DFT results

1. orthorhombic Ca₂Zn₃Ge (space group Pmc2₁): HISS computed band gap 0.0 eV
2. orthorhombic La₂CrFeB₈ (space group Amm2): TM computed band gap 0.0 eV
3. hexagonal RbY₂TlS₄ (space group P6̄m2), (112̄0) facet, film thickness 10.0 Å: GGA-PBEsol computed band gap 1.9 eV
4. ZrPtSSe3 (space group Pm): DFT-LDA computed band gap 0.3 eV